Relaxed structures from a DFT study of HCO adsorbed on Ir(111) precovered with 1.9 (Cp) per nm²

They can include metastable forms and reference structures, such as a clean host or a free molecule. Learned potentials proposed many of the starting structures, and made any amorphous part.

A slab (C16H16Ir150O), relaxed in rev-vdW-DF2 with the first 100 atoms held:
183
Lattice="13.643 0 0 -6.8215 11.8152 0 0 0 27.5" pbc="T T F"
Ir 1.364 0.788 6
Ir 4.093 0.788 6
Ir 6.821 0.788 6
Ir 9.55 0.788 6
Ir 12.279 0.788 6
Ir 0 3.151 6
Ir 2.729 3.151 6
Ir 5.457 3.151 6
Ir 8.186 3.151 6
Ir 10.914 3.151 6
Ir -1.364 5.514 6
Ir 1.364 5.514 6
Ir 4.093 5.514 6
Ir 6.822 5.514 6
Ir 9.55 5.514 6
Ir -2.729 7.877 6
Ir 0 7.877 6
Ir 2.729 7.877 6
Ir 5.457 7.877 6
Ir 8.186 7.877 6
Ir -4.093 10.24 6
Ir -1.364 10.24 6
Ir 1.364 10.24 6
Ir 4.093 10.24 6
Ir 6.822 10.24 6
Ir 0 0 8.228
Ir 2.729 0 8.228
Ir 5.457 0 8.228
Ir 8.186 0 8.228
Ir 10.914 0 8.228
Ir -1.364 2.363 8.228
Ir 1.364 2.363 8.228
Ir 4.093 2.363 8.228
Ir 6.822 2.363 8.228
Ir 9.55 2.363 8.228
Ir -2.729 4.726 8.228
Ir 0 4.726 8.228
Ir 2.729 4.726 8.228
Ir 5.457 4.726 8.228
Ir 8.186 4.726 8.228
Ir -4.093 7.089 8.228
Ir -1.364 7.089 8.228
Ir 1.364 7.089 8.228
Ir 4.093 7.089 8.228
Ir 6.821 7.089 8.228
Ir -5.457 9.452 8.228
Ir -2.729 9.452 8.228
Ir 0 9.452 8.228
Ir 2.729 9.452 8.228
Ir 5.457 9.452 8.228
Ir 0 1.575 10.456
Ir 2.729 1.575 10.456
Ir 5.457 1.575 10.456
Ir 8.186 1.575 10.456
Ir 10.914 1.575 10.456
Ir -1.364 3.938 10.456
Ir 1.364 3.938 10.456
Ir 4.093 3.938 10.456
Ir 6.822 3.938 10.456
Ir 9.55 3.938 10.456
Ir -2.729 6.301 10.456
Ir 0 6.301 10.456
Ir 2.729 6.301 10.456
Ir 5.457 6.301 10.456
Ir 8.186 6.301 10.456
Ir -4.093 8.665 10.456
Ir -1.364 8.665 10.456
Ir 1.364 8.665 10.456
Ir 4.093 8.665 10.456
Ir 6.821 8.665 10.456
Ir -5.457 11.027 10.456
Ir -2.729 11.027 10.456
Ir 0 11.027 10.456
Ir 2.729 11.027 10.456
Ir 5.457 11.027 10.456
Ir 1.364 0.788 12.684
Ir 4.093 0.788 12.684
Ir 6.821 0.788 12.684
Ir 9.55 0.788 12.684
Ir 12.279 0.788 12.684
Ir 0 3.151 12.684
Ir 2.729 3.151 12.684
Ir 5.457 3.151 12.684
Ir 8.186 3.151 12.684
Ir 10.914 3.151 12.684
Ir -1.364 5.514 12.684
Ir 1.364 5.514 12.684
Ir 4.093 5.514 12.684
Ir 6.822 5.514 12.684
Ir 9.55 5.514 12.684
Ir -2.729 7.877 12.684
Ir 0 7.877 12.684
Ir 2.729 7.877 12.684
Ir 5.457 7.877 12.684
Ir 8.186 7.877 12.684
Ir -4.093 10.24 12.684
Ir -1.364 10.24 12.684
Ir 1.364 10.24 12.684
Ir 4.093 10.24 12.684
Ir 6.822 10.24 12.684
Ir -1.358 2.378 14.914
Ir 1.37 2.356 14.895
Ir 4.094 2.354 14.899
Ir 6.817 2.362 14.887
Ir 9.552 2.368 14.895
Ir -2.729 4.726 14.913
Ir -0.012 4.715 14.911
Ir 2.732 4.727 14.888
Ir 5.455 4.714 14.891
Ir 8.183 4.722 14.901
Ir -4.077 7.089 14.909
Ir -1.374 7.078 14.906
Ir 1.365 7.101 14.905
Ir 4.103 7.098 14.925
Ir 6.808 7.079 14.915
Ir 0.012 9.437 14.912
Ir 2.728 9.448 14.91
Ir 5.448 9.445 14.906
Ir -5.456 9.467 14.903
Ir -2.729 9.465 14.904
Ir -6.811 11.803 14.916
Ir -4.091 11.808 14.915
Ir -1.375 11.799 14.91
Ir 1.372 11.808 14.902
Ir 4.087 11.814 14.901
Ir 5.494 1.559 17.041
Ir 0.014 6.307 17.045
Ir 2.713 6.261 17.037
Ir 8.176 6.325 17.043
Ir -4.096 8.647 17.048
Ir -0.013 1.585 17.052
Ir 2.728 1.6 17.14
Ir 8.178 1.584 17.071
Ir 10.914 1.552 17.053
Ir 1.399 3.932 17.066
Ir 9.513 3.919 17.134
Ir 5.48 6.336 17.113
Ir -1.363 8.663 17.061
Ir 6.824 8.665 17.066
Ir -0.012 11.033 17.05
Ir 5.468 11.038 17.053
Ir 4.088 3.933 17.179
Ir 6.815 3.91 17.188
Ir 2.723 11.064 17.157
Ir -1.348 3.914 17.274
Ir -2.738 6.325 17.269
Ir 1.341 8.658 17.272
Ir 4.111 8.676 17.264
Ir -5.481 11.025 17.279
Ir -2.703 11.019 17.283
C 5.446 4.33 18.747
O 5.46 5.611 19.084
C 2.734 1.031 19.194
C 10.011 4.21 19.187
C 2.721 10.466 19.201
C 1.548 0.122 19.276
C 3.919 0.121 19.276
C 11.389 3.636 19.271
C -1.286 4.699 19.315
C 10.206 5.69 19.268
C -2.031 5.991 19.312
C 1.996 8.181 19.313
C 3.485 8.192 19.309
C 1.542 9.546 19.276
C 3.911 9.563 19.277
C -4.835 10.569 19.32
C -3.344 10.568 19.321
H 5.447 3.632 19.606
H 0.592 0.467 19.674
H 4.875 0.464 19.675
H 11.567 2.636 19.668
H 9.429 6.343 19.668
H 4.071 7.367 19.717
H 0.586 9.879 19.683
H 4.867 9.909 19.672
H 2.734 1.927 19.827
H 9.233 3.764 19.819
H -0.294 4.609 19.759
H -1.61 6.891 19.762
H 1.436 7.354 19.751
H -5.408 9.753 19.763
H -2.776 9.753 19.771
H 2.712 11.355 19.844

A slab (C16H16Ir150O), relaxed in rev-vdW-DF2 with the first 100 atoms held:
183
Lattice="13.643 0 0 -6.8215 11.8152 0 0 0 27.5" pbc="T T F"
Ir 1.364 0.788 6
Ir 4.093 0.788 6
Ir 6.821 0.788 6
Ir 9.55 0.788 6
Ir 12.279 0.788 6
Ir 0 3.151 6
Ir 2.729 3.151 6
Ir 5.457 3.151 6
Ir 8.186 3.151 6
Ir 10.914 3.151 6
Ir -1.364 5.514 6
Ir 1.364 5.514 6
Ir 4.093 5.514 6
Ir 6.822 5.514 6
Ir 9.55 5.514 6
Ir -2.729 7.877 6
Ir 0 7.877 6
Ir 2.729 7.877 6
Ir 5.457 7.877 6
Ir 8.186 7.877 6
Ir -4.093 10.24 6
Ir -1.364 10.24 6
Ir 1.364 10.24 6
Ir 4.093 10.24 6
Ir 6.822 10.24 6
Ir 0 0 8.228
Ir 2.729 0 8.228
Ir 5.457 0 8.228
Ir 8.186 0 8.228
Ir 10.914 0 8.228
Ir -1.364 2.363 8.228
Ir 1.364 2.363 8.228
Ir 4.093 2.363 8.228
Ir 6.822 2.363 8.228
Ir 9.55 2.363 8.228
Ir -2.729 4.726 8.228
Ir 0 4.726 8.228
Ir 2.729 4.726 8.228
Ir 5.457 4.726 8.228
Ir 8.186 4.726 8.228
Ir -4.093 7.089 8.228
Ir -1.364 7.089 8.228
Ir 1.364 7.089 8.228
Ir 4.093 7.089 8.228
Ir 6.821 7.089 8.228
Ir -5.457 9.452 8.228
Ir -2.729 9.452 8.228
Ir 0 9.452 8.228
Ir 2.729 9.452 8.228
Ir 5.457 9.452 8.228
Ir 0 1.575 10.456
Ir 2.729 1.575 10.456
Ir 5.457 1.575 10.456
Ir 8.186 1.575 10.456
Ir 10.914 1.575 10.456
Ir -1.364 3.938 10.456
Ir 1.364 3.938 10.456
Ir 4.093 3.938 10.456
Ir 6.822 3.938 10.456
Ir 9.55 3.938 10.456
Ir -2.729 6.301 10.456
Ir 0 6.301 10.456
Ir 2.729 6.301 10.456
Ir 5.457 6.301 10.456
Ir 8.186 6.301 10.456
Ir -4.093 8.665 10.456
Ir -1.364 8.665 10.456
Ir 1.364 8.665 10.456
Ir 4.093 8.665 10.456
Ir 6.821 8.665 10.456
Ir -5.457 11.027 10.456
Ir -2.729 11.027 10.456
Ir 0 11.027 10.456
Ir 2.729 11.027 10.456
Ir 5.457 11.027 10.456
Ir 1.364 0.788 12.684
Ir 4.093 0.788 12.684
Ir 6.821 0.788 12.684
Ir 9.55 0.788 12.684
Ir 12.279 0.788 12.684
Ir 0 3.151 12.684
Ir 2.729 3.151 12.684
Ir 5.457 3.151 12.684
Ir 8.186 3.151 12.684
Ir 10.914 3.151 12.684
Ir -1.364 5.514 12.684
Ir 1.364 5.514 12.684
Ir 4.093 5.514 12.684
Ir 6.822 5.514 12.684
Ir 9.55 5.514 12.684
Ir -2.729 7.877 12.684
Ir 0 7.877 12.684
Ir 2.729 7.877 12.684
Ir 5.457 7.877 12.684
Ir 8.186 7.877 12.684
Ir -4.093 10.24 12.684
Ir -1.364 10.24 12.684
Ir 1.364 10.24 12.684
Ir 4.093 10.24 12.684
Ir 6.822 10.24 12.684
Ir 0.018 0.006 14.924
Ir 5.455 0.006 14.902
Ir 8.191 0.014 14.904
Ir -1.36 2.359 14.893
Ir 1.353 2.354 14.896
Ir 4.097 2.361 14.904
Ir 6.824 2.368 14.909
Ir 9.535 2.359 14.902
Ir -2.71 4.716 14.931
Ir -0.007 4.732 14.924
Ir 2.728 4.734 14.893
Ir 5.477 4.724 14.912
Ir 8.177 4.723 14.9
Ir -4.087 7.107 14.914
Ir -1.348 7.085 14.899
Ir 1.363 7.092 14.911
Ir 4.087 7.088 14.9
Ir 6.826 7.096 14.897
Ir -2.741 9.447 14.909
Ir 0.009 9.447 14.905
Ir 2.71 9.443 14.914
Ir -5.454 9.455 14.916
Ir 5.466 9.453 14.903
Ir -4.106 11.813 14.901
Ir 4.097 11.809 14.883
Ir 10.887 1.546 17.048
Ir 1.404 3.924 17.037
Ir 4.073 3.953 17.047
Ir 9.565 3.955 17.043
Ir -1.377 8.674 17.04
Ir -2.706 11.042 17.046
Ir -0.005 11.018 17.044
Ir 2.725 1.593 17.071
Ir -1.4 3.947 17.141
Ir -2.738 6.298 17.065
Ir 2.758 6.294 17.145
Ir 5.457 6.315 17.069
Ir 8.184 6.291 17.053
Ir 4.115 8.683 17.057
Ir 6.793 8.651 17.148
Ir 2.744 11.037 17.07
Ir 5.426 11.044 17.052
Ir 5.428 1.563 17.154
Ir -0.013 1.617 17.253
Ir 8.196 1.558 17.27
Ir 6.809 3.967 17.273
Ir -0.011 6.295 17.256
Ir -4.075 8.646 17.282
Ir 1.374 8.695 17.276
Ir -5.467 11.055 17.256
C -0.417 2.243 19.045
C 5.951 1.864 19.197
O -1.053 3.327 19.227
C 2.24 6.591 19.19
C 7.312 8.951 19.193
C 7.333 1.293 19.274
C 8.298 2.358 19.311
C 6.148 3.347 19.273
C 7.553 3.648 19.311
C 0.865 6.008 19.262
C -0.108 7.065 19.307
C 2.035 8.071 19.274
C 0.627 8.362 19.313
C 8.695 8.385 19.277
C -3.988 9.456 19.316
C 7.502 10.432 19.262
C -4.738 10.743 19.309
H 7.519 0.297 19.679
H 9.296 2.273 19.744
H 5.376 4.003 19.679
H 7.978 4.551 19.75
H 0.677 5.008 19.654
H -1.101 6.961 19.744
H 8.882 7.39 19.686
H 2.803 8.732 19.681
H 6.721 11.085 19.654
H -4.322 11.653 19.743
H 5.185 1.423 19.847
H 3.012 6.148 19.831
H 6.542 8.508 19.837
H 0.197 9.262 19.755
H -2.994 9.377 19.757
H -0.125 1.704 19.975

A slab (C16H16Ir150O), relaxed in rev-vdW-DF2 with the first 100 atoms held:
183
Lattice="13.643 0 0 -6.8215 11.8152 0 0 0 27.5" pbc="T T F"
Ir 1.364 0.788 6
Ir 4.093 0.788 6
Ir 6.821 0.788 6
Ir 9.55 0.788 6
Ir 12.279 0.788 6
Ir 0 3.151 6
Ir 2.729 3.151 6
Ir 5.457 3.151 6
Ir 8.186 3.151 6
Ir 10.914 3.151 6
Ir -1.364 5.514 6
Ir 1.364 5.514 6
Ir 4.093 5.514 6
Ir 6.822 5.514 6
Ir 9.55 5.514 6
Ir -2.729 7.877 6
Ir 0 7.877 6
Ir 2.729 7.877 6
Ir 5.457 7.877 6
Ir 8.186 7.877 6
Ir -4.093 10.24 6
Ir -1.364 10.24 6
Ir 1.364 10.24 6
Ir 4.093 10.24 6
Ir 6.822 10.24 6
Ir 0 0 8.228
Ir 2.729 0 8.228
Ir 5.457 0 8.228
Ir 8.186 0 8.228
Ir 10.914 0 8.228
Ir -1.364 2.363 8.228
Ir 1.364 2.363 8.228
Ir 4.093 2.363 8.228
Ir 6.822 2.363 8.228
Ir 9.55 2.363 8.228
Ir -2.729 4.726 8.228
Ir 0 4.726 8.228
Ir 2.729 4.726 8.228
Ir 5.457 4.726 8.228
Ir 8.186 4.726 8.228
Ir -4.093 7.089 8.228
Ir -1.364 7.089 8.228
Ir 1.364 7.089 8.228
Ir 4.093 7.089 8.228
Ir 6.821 7.089 8.228
Ir -5.457 9.452 8.228
Ir -2.729 9.452 8.228
Ir 0 9.452 8.228
Ir 2.729 9.452 8.228
Ir 5.457 9.452 8.228
Ir 0 1.575 10.456
Ir 2.729 1.575 10.456
Ir 5.457 1.575 10.456
Ir 8.186 1.575 10.456
Ir 10.914 1.575 10.456
Ir -1.364 3.938 10.456
Ir 1.364 3.938 10.456
Ir 4.093 3.938 10.456
Ir 6.822 3.938 10.456
Ir 9.55 3.938 10.456
Ir -2.729 6.301 10.456
Ir 0 6.301 10.456
Ir 2.729 6.301 10.456
Ir 5.457 6.301 10.456
Ir 8.186 6.301 10.456
Ir -4.093 8.665 10.456
Ir -1.364 8.665 10.456
Ir 1.364 8.665 10.456
Ir 4.093 8.665 10.456
Ir 6.821 8.665 10.456
Ir -5.457 11.027 10.456
Ir -2.729 11.027 10.456
Ir 0 11.027 10.456
Ir 2.729 11.027 10.456
Ir 5.457 11.027 10.456
Ir 1.364 0.788 12.684
Ir 4.093 0.788 12.684
Ir 6.821 0.788 12.684
Ir 9.55 0.788 12.684
Ir 12.279 0.788 12.684
Ir 0 3.151 12.684
Ir 2.729 3.151 12.684
Ir 5.457 3.151 12.684
Ir 8.186 3.151 12.684
Ir 10.914 3.151 12.684
Ir -1.364 5.514 12.684
Ir 1.364 5.514 12.684
Ir 4.093 5.514 12.684
Ir 6.822 5.514 12.684
Ir 9.55 5.514 12.684
Ir -2.729 7.877 12.684
Ir 0 7.877 12.684
Ir 2.729 7.877 12.684
Ir 5.457 7.877 12.684
Ir 8.186 7.877 12.684
Ir -4.093 10.24 12.684
Ir -1.364 10.24 12.684
Ir 1.364 10.24 12.684
Ir 4.093 10.24 12.684
Ir 6.822 10.24 12.684
Ir 5.453 0.012 14.905
Ir 8.184 0.014 14.898
Ir 10.917 0.002 14.889
Ir 9.539 2.347 14.897
Ir -1.366 2.375 14.9
Ir 1.361 2.367 14.893
Ir 4.103 2.35 14.916
Ir 6.819 2.359 14.908
Ir -2.726 4.723 14.889
Ir -0.017 4.739 14.931
Ir 2.721 4.734 14.906
Ir 5.459 4.722 14.898
Ir 8.18 4.725 14.899
Ir -4.077 7.099 14.949
Ir -1.366 7.07 14.925
Ir 1.36 7.093 14.908
Ir 4.087 7.086 14.9
Ir 6.826 7.096 14.893
Ir -2.738 9.444 14.91
Ir 0.01 9.445 14.907
Ir 2.713 9.448 14.908
Ir 5.466 9.45 14.9
Ir -5.452 9.45 14.911
Ir -6.802 11.81 14.915
Ir -4.103 11.809 14.898
Ir 9.535 3.921 17.024
Ir -1.373 8.686 17.044
Ir -2.72 11.037 17.042
Ir -0.007 11.017 17.036
Ir -0.005 1.597 17.081
Ir 2.705 1.592 17.069
Ir 10.922 1.557 17.068
Ir 1.365 3.903 17.063
Ir 4.066 3.951 17.052
Ir 6.816 3.968 17.146
Ir -2.735 6.284 17.121
Ir 2.764 6.288 17.142
Ir 5.46 6.302 17.068
Ir 8.172 6.276 17.054
Ir 6.795 8.649 17.147
Ir 4.122 8.686 17.05
Ir 2.753 11.046 17.064
Ir 5.431 11.047 17.051
Ir 5.423 1.573 17.273
Ir 8.207 1.565 17.277
Ir -1.382 3.93 17.261
Ir 0.023 6.318 17.252
Ir -4.081 8.657 17.269
Ir 1.393 8.712 17.254
Ir -5.477 11.064 17.276
C -1.987 4.459 19.031
C 6.81 3.375 19.193
O -2.579 5.57 19.216
C 2.279 6.621 19.186
C 7.318 8.932 19.193
C 6.069 1.096 19.313
C 7.56 1.099 19.315
C 5.625 2.464 19.27
C 7.997 2.468 19.275
C 0.886 6.083 19.269
C -0.05 7.172 19.306
C 2.119 8.106 19.252
C 0.721 8.441 19.305
C 8.705 8.374 19.269
C -3.987 9.452 19.313
C 7.496 10.416 19.275
C -4.746 10.734 19.318
H 2.913 8.752 19.63
H 4.67 2.803 19.672
H 8.949 2.81 19.683
H 0.685 5.092 19.678
H -1.05 7.103 19.731
H 8.906 7.376 19.667
H 0.321 9.355 19.746
H 6.715 11.064 19.673
H 5.499 0.278 19.755
H 8.137 0.286 19.759
H 6.808 4.266 19.834
H 3.044 6.164 19.825
H 6.552 8.477 19.833
H -2.991 9.373 19.75
H -4.338 11.643 19.762
H -1.847 3.833 19.94

A slab (C16H16Ir150O), relaxed in rev-vdW-DF2 with the first 100 atoms held:
183
Lattice="13.643 0 0 -6.8215 11.8152 0 0 0 27.5" pbc="T T F"
Ir 1.364 0.788 6
Ir 4.093 0.788 6
Ir 6.821 0.788 6
Ir 9.55 0.788 6
Ir 12.279 0.788 6
Ir 0 3.151 6
Ir 2.729 3.151 6
Ir 5.457 3.151 6
Ir 8.186 3.151 6
Ir 10.914 3.151 6
Ir -1.364 5.514 6
Ir 1.364 5.514 6
Ir 4.093 5.514 6
Ir 6.822 5.514 6
Ir 9.55 5.514 6
Ir -2.729 7.877 6
Ir 0 7.877 6
Ir 2.729 7.877 6
Ir 5.457 7.877 6
Ir 8.186 7.877 6
Ir -4.093 10.24 6
Ir -1.364 10.24 6
Ir 1.364 10.24 6
Ir 4.093 10.24 6
Ir 6.822 10.24 6
Ir 0 0 8.228
Ir 2.729 0 8.228
Ir 5.457 0 8.228
Ir 8.186 0 8.228
Ir 10.914 0 8.228
Ir -1.364 2.363 8.228
Ir 1.364 2.363 8.228
Ir 4.093 2.363 8.228
Ir 6.822 2.363 8.228
Ir 9.55 2.363 8.228
Ir -2.729 4.726 8.228
Ir 0 4.726 8.228
Ir 2.729 4.726 8.228
Ir 5.457 4.726 8.228
Ir 8.186 4.726 8.228
Ir -4.093 7.089 8.228
Ir -1.364 7.089 8.228
Ir 1.364 7.089 8.228
Ir 4.093 7.089 8.228
Ir 6.821 7.089 8.228
Ir -5.457 9.452 8.228
Ir -2.729 9.452 8.228
Ir 0 9.452 8.228
Ir 2.729 9.452 8.228
Ir 5.457 9.452 8.228
Ir 0 1.575 10.456
Ir 2.729 1.575 10.456
Ir 5.457 1.575 10.456
Ir 8.186 1.575 10.456
Ir 10.914 1.575 10.456
Ir -1.364 3.938 10.456
Ir 1.364 3.938 10.456
Ir 4.093 3.938 10.456
Ir 6.822 3.938 10.456
Ir 9.55 3.938 10.456
Ir -2.729 6.301 10.456
Ir 0 6.301 10.456
Ir 2.729 6.301 10.456
Ir 5.457 6.301 10.456
Ir 8.186 6.301 10.456
Ir -4.093 8.665 10.456
Ir -1.364 8.665 10.456
Ir 1.364 8.665 10.456
Ir 4.093 8.665 10.456
Ir 6.821 8.665 10.456
Ir -5.457 11.027 10.456
Ir -2.729 11.027 10.456
Ir 0 11.027 10.456
Ir 2.729 11.027 10.456
Ir 5.457 11.027 10.456
Ir 1.364 0.788 12.684
Ir 4.093 0.788 12.684
Ir 6.821 0.788 12.684
Ir 9.55 0.788 12.684
Ir 12.279 0.788 12.684
Ir 0 3.151 12.684
Ir 2.729 3.151 12.684
Ir 5.457 3.151 12.684
Ir 8.186 3.151 12.684
Ir 10.914 3.151 12.684
Ir -1.364 5.514 12.684
Ir 1.364 5.514 12.684
Ir 4.093 5.514 12.684
Ir 6.822 5.514 12.684
Ir 9.55 5.514 12.684
Ir -2.729 7.877 12.684
Ir 0 7.877 12.684
Ir 2.729 7.877 12.684
Ir 5.457 7.877 12.684
Ir 8.186 7.877 12.684
Ir -4.093 10.24 12.684
Ir -1.364 10.24 12.684
Ir 1.364 10.24 12.684
Ir 4.093 10.24 12.684
Ir 6.822 10.24 12.684
Ir 0.001 0.012 14.902
Ir 2.73 0.008 14.898
Ir 5.46 0.015 14.912
Ir -1.36 2.357 14.892
Ir 1.359 2.355 14.909
Ir 4.094 2.366 14.915
Ir 6.802 2.356 14.905
Ir 9.549 2.364 14.89
Ir -2.718 4.729 14.934
Ir -0.009 4.718 14.906
Ir 2.744 4.725 14.907
Ir 5.447 4.717 14.908
Ir 8.179 4.743 14.909
Ir -4.096 7.094 14.908
Ir -1.369 7.088 14.896
Ir 1.366 7.098 14.897
Ir 4.102 7.106 14.909
Ir 6.837 7.085 14.907
Ir -5.443 9.448 14.915
Ir 5.448 9.448 14.911
Ir -2.745 9.453 14.915
Ir 0.004 9.45 14.901
Ir 2.734 9.453 14.911
Ir 1.377 11.808 14.907
Ir 4.087 11.802 14.893
Ir 10.871 1.579 17.048
Ir 1.366 3.982 17.035
Ir 2.73 6.293 17.05
Ir 6.807 8.678 17.044
Ir -0.014 11.036 17.048
Ir 5.487 11.047 17.044
Ir 2.712 1.56 17.136
Ir 8.197 1.584 17.063
Ir -1.361 3.946 17.135
Ir 6.84 3.946 17.051
Ir 9.537 3.9 17.05
Ir -2.708 6.306 17.13
Ir 0.001 6.309 17.069
Ir 5.456 6.31 17.061
Ir -1.343 8.676 17.052
Ir -2.725 11.017 17.058
Ir -5.47 11.052 17.073
Ir 1.334 8.649 17.156
Ir -0.009 1.589 17.273
Ir 5.472 1.56 17.284
Ir 4.087 3.969 17.274
Ir 8.171 6.286 17.271
Ir -4.092 8.701 17.28
Ir 4.109 8.65 17.277
Ir 2.716 11.053 17.27
C -0.441 2.241 19.05
C 3.194 1.853 19.191
O -1.059 3.338 19.217
C -3.191 6.573 19.186
C 1.854 8.953 19.198
C 4.575 1.285 19.28
C 5.538 2.353 19.321
C 3.384 3.335 19.27
C 4.789 3.642 19.316
C 9.076 5.995 19.268
C 8.106 7.055 19.317
C -3.392 8.052 19.276
C -4.798 8.35 19.321
C 3.235 8.383 19.276
C 4.199 9.45 19.314
C 2.048 10.435 19.274
C 3.453 10.739 19.312
H 4.757 0.287 19.682
H 2.606 3.99 19.667
H 8.904 4.992 19.663
H 3.416 7.386 19.682
H -2.618 8.71 19.674
H 1.277 11.092 19.677
H 3.873 11.646 19.748
H 2.422 1.403 19.827
H 6.531 2.27 19.765
H 5.206 4.544 19.765
H -2.408 6.119 19.805
H 7.116 6.962 19.767
H 1.085 8.508 19.842
H -5.22 9.251 19.769
H 5.194 9.368 19.754
H -0.174 1.7 19.985
